DFT results

1. CaGaIrZn (Amm2, orthorhombic): r²SCAN bare conduction-electron plasma energy Ep 3.79 eV, unscreened plasma energy (minimum over polarisation directions) 1.82 eV, lowest volume plasmon energy Ep 13.65 eV, −ε′/ε″ (633 nm) 0.63, solar-weighted absorptance of an optically thick sample 38 %, T_lum (film thickness 10 nm) 29 %
2. Ga4Sr3Zn4 (Immm, orthorhombic): r²SCAN bare conduction-electron plasma energy Ep 4.67 eV, unscreened plasma energy (minimum over polarisation directions) 3.83 eV, lowest volume plasmon energy Ep 11.86 eV, −ε′/ε″ (633 nm) 0.44, solar-weighted absorptance of an optically thick sample 39 %, T_lum (film thickness 10 nm) 37 %
3. Ag4Al5 (C2/m, monoclinic): r²SCAN bare conduction-electron plasma energy Ep 6.85 eV, unscreened plasma energy (minimum over polarisation directions) 6.11 eV, lowest volume plasmon energy Ep 13.05 eV, −ε′/ε″ (633 nm) 1.4, solar-weighted absorptance of an optically thick sample 19 %, T_lum (film thickness 10 nm) 22 %
4. Sr4YZn5 (P4/mmm): r²SCAN bare conduction-electron plasma energy Ep 4.23 eV, unscreened plasma energy (minimum over polarisation directions) 3.37 eV, lowest volume plasmon energy Ep 10.83 eV, −ε′/ε″ (633 nm) 0.46, solar-weighted absorptance of an optically thick sample 35 %, T_lum (film thickness 10 nm) 37 %
5. ordered ZrGe0.5Si0.5 (P21/m, monoclinic): r²SCAN bare conduction-electron plasma energy Ep 3.39 eV, unscreened plasma energy (minimum over polarisation directions) 3.16 eV, lowest volume plasmon energy Ep 17.83 eV, solar-weighted absorptance of an optically thick sample 46 %, T_lum (film thickness 10 nm) 26 %, spectral extent of optical hyperbolicity 0.00 eV
6. InNi2Sn2 (Pmmn, orthorhombic): r²SCAN bare conduction-electron plasma energy Ep 4.80 eV, unscreened plasma energy (minimum over polarisation directions) 3.50 eV, lowest volume plasmon energy Ep 13.82 eV, −ε′/ε″ (633 nm) 0.33, solar-weighted absorptance of an optically thick sample 38 %, T_lum (film thickness 10 nm) 24 %
7. La2Pd9Ag (P4/mmm): r²SCAN bare conduction-electron plasma energy Ep 3.47 eV, unscreened plasma energy (minimum over polarisation directions) 3.01 eV, lowest volume plasmon energy Ep 9.45 eV, solar-weighted absorptance of an optically thick sample 50 %, T_lum (film thickness 10 nm) 26 %, spectral extent of optical hyperbolicity 0.00 eV
8. FeGaPtRu (F-43m, cubic): r²SCAN bare conduction-electron plasma energy Ep 4.43 eV, lowest volume plasmon energy Ep 19.85 eV, solar-weighted absorptance of an optically thick sample 47 %, T_lum (film thickness 10 nm) 17 %, average interband ε₂ between 800 and 2500 nm 18
9. Mg2Pt9Sc (P4/mmm, tetragonal): r²SCAN bare conduction-electron plasma energy Ep 5.38 eV, unscreened plasma energy (minimum over polarisation directions) 4.63 eV, lowest volume plasmon energy Ep 20.93 eV, solar-weighted absorptance of an optically thick sample 35 %, T_lum (film thickness 10 nm) 14 %, spectral extent of optical hyperbolicity 0.00 eV
10. GaMn2Zr3 (P4/mmm, tetragonal): r²SCAN bare conduction-electron plasma energy Ep 2.50 eV, unscreened plasma energy (minimum over polarisation directions) 1.77 eV, lowest volume plasmon energy Ep 15.62 eV, −ε′/ε″ (633 nm) 0.12, solar-weighted absorptance of an optically thick sample 41 %, T_lum (film thickness 10 nm) 21 %
11. CuLa8Sn2 (C2/m, monoclinic): r²SCAN bare conduction-electron plasma energy Ep 1.88 eV, unscreened plasma energy (minimum over polarisation directions) 1.53 eV, lowest volume plasmon energy Ep 11.52 eV, −ε′/ε″ (633 nm) 0.23, solar-weighted absorptance of an optically thick sample 39 %, T_lum (film thickness 10 nm) 24 %
12. Al5Ga6Mg (C2/m, monoclinic): r²SCAN bare conduction-electron plasma energy Ep 10.07 eV, unscreened plasma energy (minimum over polarisation directions) 9.72 eV, lowest volume plasmon energy Ep 14.44 eV, −ε′/ε″ (633 nm) 2.9, solar-weighted absorptance of an optically thick sample 8 %, T_lum (film thickness 10 nm) 8 %
13. Pd7Sb2Sn (I4/mmm, tetragonal): r²SCAN bare conduction-electron plasma energy Ep 4.11 eV, unscreened plasma energy (minimum over polarisation directions) 3.97 eV, −ε′/ε″ (633 nm) 0.47, solar-weighted absorptance of an optically thick sample 35 %, T_lum (film thickness 10 nm) 29 %, spectral extent of optical hyperbolicity 0.00 eV
14. GeNi2Pt2Si (P4mm, tetragonal): r²SCAN bare conduction-electron plasma energy Ep 3.63 eV, unscreened plasma energy (minimum over polarisation directions) 3.26 eV, lowest volume plasmon energy Ep 18.82 eV, solar-weighted absorptance of an optically thick sample 46 %, T_lum (film thickness 10 nm) 27 %, spectral extent of optical hyperbolicity 0.00 eV
15. GaIr2Mo (P4/mmm, tetragonal): r²SCAN bare conduction-electron plasma energy Ep 6.00 eV, unscreened plasma energy (minimum over polarisation directions) 5.92 eV, solar-weighted absorptance of an optically thick sample 39 %, T_lum (film thickness 10 nm) 13 %, spectral extent of optical hyperbolicity 0.00 eV, average interband ε₂ between 800 and 2500 nm 27
16. Al2Au9Sr (I41/amd, tetragonal): r²SCAN bare conduction-electron plasma energy Ep 4.59 eV, unscreened plasma energy (minimum over polarisation directions) 4.42 eV, −ε′/ε″ (633 nm) 2.0, solar-weighted absorptance of an optically thick sample 22 %, T_lum (film thickness 10 nm) 42 %, spectral extent of optical hyperbolicity 0.00 eV
17. MgPd2Si2Sr (P-3m1, trigonal): r²SCAN bare conduction-electron plasma energy Ep 5.39 eV, unscreened plasma energy (minimum over polarisation directions) 1.78 eV, lowest volume plasmon energy Ep 14.25 eV, −ε′/ε″ (633 nm) 0.50, solar-weighted absorptance of an optically thick sample 38 %, T_lum (film thickness 10 nm) 50 %
18. Pd6AuBi (Fm-3m): r²SCAN bare conduction-electron plasma energy Ep 3.03 eV, lowest volume plasmon energy Ep 20.67 eV, −ε′/ε″ (633 nm) 0.40, solar-weighted absorptance of an optically thick sample 36 %, T_lum (film thickness 10 nm) 22 %, average interband ε₂ between 800 and 2500 nm 56
19. MnRu2V5 (I4/mmm, tetragonal): r²SCAN bare conduction-electron plasma energy Ep 4.39 eV, unscreened plasma energy (minimum over polarisation directions) 3.94 eV, lowest volume plasmon energy Ep 10.76 eV, solar-weighted absorptance of an optically thick sample 37 %, T_lum (film thickness 10 nm) 10 %, spectral extent of optical hyperbolicity 0.00 eV
20. HfZrGa (Fmmm): r²SCAN bare conduction-electron plasma energy Ep 3.95 eV, unscreened plasma energy (minimum over polarisation directions) 3.09 eV, lowest volume plasmon energy Ep 16.53 eV, solar-weighted absorptance of an optically thick sample 44 %, T_lum (film thickness 10 nm) 31 %, spectral extent of optical hyperbolicity 0.00 eV
21. Mg2NiIr3Si4 (P-4m2): r²SCAN bare conduction-electron plasma energy Ep 3.96 eV, unscreened plasma energy (minimum over polarisation directions) 2.79 eV, lowest volume plasmon energy Ep 19.70 eV, −ε′/ε″ (633 nm) 0.15, solar-weighted absorptance of an optically thick sample 37 %, T_lum (film thickness 10 nm) 22 %
22. Pt2Rh2W (C2/m, monoclinic): r²SCAN bare conduction-electron plasma energy Ep 4.63 eV, unscreened plasma energy (minimum over polarisation directions) 4.27 eV, −ε′/ε″ (633 nm) 0.05, solar-weighted absorptance of an optically thick sample 31 %, T_lum (film thickness 10 nm) 8 %, spectral extent of optical hyperbolicity 0.00 eV
23. NbNi4P4Ti4 (I4/m, tetragonal): r²SCAN bare conduction-electron plasma energy Ep 2.77 eV, unscreened plasma energy (minimum over polarisation directions) 2.58 eV, lowest volume plasmon energy Ep 20.76 eV, solar-weighted absorptance of an optically thick sample 46 %, T_lum (film thickness 10 nm) 25 %, spectral extent of optical hyperbolicity 0.00 eV
24. TaW7 (Im-3m): r²SCAN bare conduction-electron plasma energy Ep 6.96 eV, −ε′/ε″ (633 nm) 0.01, solar-weighted absorptance of an optically thick sample 38 %, T_lum (film thickness 10 nm) 19 %, average interband ε₂ between 800 and 2500 nm 27
25. Au2Bi3Pd4 (C2/m, monoclinic): r²SCAN bare conduction-electron plasma energy Ep 4.02 eV, unscreened plasma energy (minimum over polarisation directions) 3.53 eV, −ε′/ε″ (633 nm) 0.34, solar-weighted absorptance of an optically thick sample 36 %, T_lum (film thickness 10 nm) 21 %, spectral extent of optical hyperbolicity 0.00 eV
26. AgSnZr (Pnma, orthorhombic): r²SCAN bare conduction-electron plasma energy Ep 2.76 eV, unscreened plasma energy (minimum over polarisation directions) 2.06 eV, lowest volume plasmon energy Ep 13.93 eV, solar-weighted absorptance of an optically thick sample 49 %, T_lum (film thickness 10 nm) 26 %, spectral extent of optical hyperbolicity 0.00 eV
27. Sr2RhGa2 (C2/m): r²SCAN bare conduction-electron plasma energy Ep 2.96 eV, unscreened plasma energy (minimum over polarisation directions) 1.71 eV, lowest volume plasmon energy Ep 11.61 eV, −ε′/ε″ (633 nm) 0.41, solar-weighted absorptance of an optically thick sample 41 %, T_lum (film thickness 10 nm) 33 %
28. Co2MoPt (I-4m2, tetragonal): r²SCAN bare conduction-electron plasma energy Ep 3.97 eV, unscreened plasma energy (minimum over polarisation directions) 3.38 eV, solar-weighted absorptance of an optically thick sample 37 %, T_lum (film thickness 10 nm) 10 %, spectral extent of optical hyperbolicity 0.00 eV, average interband ε₂ between 800 and 2500 nm 48
29. AuIrNbZn (P4mm, tetragonal): r²SCAN bare conduction-electron plasma energy Ep 5.50 eV, unscreened plasma energy (minimum over polarisation directions) 4.67 eV, lowest volume plasmon energy Ep 12.69 eV, solar-weighted absorptance of an optically thick sample 39 %, T_lum (film thickness 10 nm) 18 %, spectral extent of optical hyperbolicity 0.00 eV
30. Sc6Si2PSe3 (C2/m): r²SCAN bare conduction-electron plasma energy Ep 3.28 eV, unscreened plasma energy (minimum over polarisation directions) 3.00 eV, lowest volume plasmon energy Ep 17.58 eV, solar-weighted absorptance of an optically thick sample 59 %, T_lum (film thickness 10 nm) 39 %, spectral extent of optical hyperbolicity 0.00 eV
31. AlInScZr (P4mm, tetragonal): r²SCAN bare conduction-electron plasma energy Ep 3.81 eV, unscreened plasma energy (minimum over polarisation directions) 2.59 eV, lowest volume plasmon energy Ep 14.26 eV, solar-weighted absorptance of an optically thick sample 46 %, T_lum (film thickness 10 nm) 27 %, spectral extent of optical hyperbolicity 0.00 eV
32. GeS4Se4V4 (F-43m, cubic): r²SCAN bare conduction-electron plasma energy Ep 1.77 eV, lowest volume plasmon energy Ep 20.57 eV, solar-weighted absorptance of an optically thick sample 67 %, T_lum (film thickness 10 nm) 55 %, average interband ε₂ between 800 and 2500 nm 9.2